Calculated properties

formula, space group, theory, result
LaOsSi3, "I4mm, tetragonal", r²SCAN, mean Bader effective charge Q_B of La 1.55 e; mean Bader effective charge Q_B of Os -1.92 e; mean Bader effective charge Q_B of Si 0.12 e
C12H10Ho2O16, "P-1, triclinic", r2SCAN+rVV10, mean Bader effective charge Q_B of Ho 2.35 e; mean Bader effective charge Q_B of H 0.53 e; mean Bader effective charge Q_B of C 0.87 e; mean Bader effective charge Q_B of O -1.28 e
Na4Pb, "I4/m, tetragonal", r²SCAN, mean Bader effective charge Q_B of Na 0.70 e; mean Bader effective charge Q_B of Pb -2.81 e
CeSI, Pbca, r2SCAN+rVV10, mean Bader effective charge Q_B of Ce 1.89 e; mean Bader effective charge Q_B of S -1.23 e; mean Bader effective charge Q_B of I -0.67 e
Ni3RhIr, P-1, r²SCAN, mean Bader effective charge Q_B of Ni 0.19 e; mean Bader effective charge Q_B of Rh -0.16 e; mean Bader effective charge Q_B of Ir -0.41 e
PtRhF6, C2, r²SCAN, mean Bader effective charge Q_B of Pt 1.70 e; mean Bader effective charge Q_B of Rh 1.71 e; mean Bader effective charge Q_B of F -0.57 e
Ta2VIr, "Fm-3m, cubic", r²SCAN, mean Bader effective charge Q_B of Ta 0.91 e; mean Bader effective charge Q_B of V 0.36 e; mean Bader effective charge Q_B of Ir -2.19 e
CuGaGeTe4, "I-4, tetragonal", r2SCAN+rVV10, mean Bader effective charge Q_B of Cu 0.20 e; mean Bader effective charge Q_B of Ga 0.65 e; mean Bader effective charge Q_B of Ge 0.41 e; mean Bader effective charge Q_B of Te -0.32 e
Cu3Fe(PO4)4, "Pm, monoclinic", r2SCAN+U, mean Bader effective charge Q_B of Cu 1.40 e; mean Bader effective charge Q_B of Fe 2.04 e; mean Bader effective charge Q_B of P 3.87 e; mean Bader effective charge Q_B of O -1.36 e
Ba2Ga5Al3, "Ibam, orthorhombic", r²SCAN, mean Bader effective charge Q_B of Ba 1.19 e; mean Bader effective charge Q_B of Ga -0.93 e; mean Bader effective charge Q_B of Al 0.75 e
C12H15Cl2NO4, P-1, r2SCAN+rVV10, mean Bader effective charge Q_B of C 0.38 e; mean Bader effective charge Q_B of H 0.13 e; mean Bader effective charge Q_B of O -1.21 e; mean Bader effective charge Q_B of N -1.15 e; mean Bader effective charge Q_B of Cl -0.25 e
Ca2YZn2, "P4/mbm, tetragonal", r²SCAN, mean Bader effective charge Q_B of Ca 1.28 e; mean Bader effective charge Q_B of Y 0.59 e; mean Bader effective charge Q_B of Zn -1.58 e
Hf4CoN2, "Cmcm, orthorhombic", r²SCAN, mean Bader effective charge Q_B of Hf 1.52 e; mean Bader effective charge Q_B of Co -2.13 e; mean Bader effective charge Q_B of N -1.98 e
Y8Ge5Bi, "I-4, tetragonal", r²SCAN, mean Bader effective charge Q_B of Y 1.59 e; mean Bader effective charge Q_B of Ge -2.18 e; mean Bader effective charge Q_B of Bi -1.80 e
RbCaUCl6, P-31c, r2SCAN+U, mean Bader effective charge Q_B of Rb 0.90 e; mean Bader effective charge Q_B of Ca 1.60 e; mean Bader effective charge Q_B of U 2.14 e; mean Bader effective charge Q_B of Cl -0.77 e
Sr2CuSi, "R3m, rhombohedral", r2SCAN+rVV10, mean Bader effective charge Q_B of Sr 0.91 e; mean Bader effective charge Q_B of Cu -0.63 e; mean Bader effective charge Q_B of Si -1.19 e